According to transition-state theory on r2SCAN+rVV10, the reaction Se-Se + H2O → Se-OH + H-Se of one molecule with one Se-Se bond in amorphous As2Se3 (at one 2.36 Å bond picked for a low transition state, with the attacked Se bonded to 1 Se and 1 As, and the leaving Se to 1 Se and 1 As at an angle of 99° to the bond) (remark: not checked against measurements; a learned potential made the glass; a higher saddle may lie on the way; no tunnelling or back reaction) has a log₁₀ A (pre-exponential factor A in s⁻¹, with zero-point correction, 900 °C) of 11.9.